| Formula | Space group | Functional | Result |
|---|---|---|---|
| Na<sub>2</sub>LiNbS<sub>4</sub> | P-42m | DFT-r2SCAN | density 1.578 g/cm³; mean distance to the nearest neighbour 2.449 Å; lattice constant a 6.878 Å; lattice constant c 6.097 Å; mean distance from the Nb site to its 4 nearest neighbours 2.280 Å |
| ordered Si<sub>0.5</sub>Ge<sub>0.5</sub>S<sub>2</sub> | I4<sub>1</sub>/a | r²SCAN+D3(BJ) | density 2.948 g/cm³; mean distance to the nearest neighbour 2.158 Å; lattice constant a 4.828 Å; lattice constant c 22.13 Å; mean distance from Ge to its 4 nearest neighbours 2.239 Å; mean distance from Si to its 4 nearest neighbours 2.142 Å |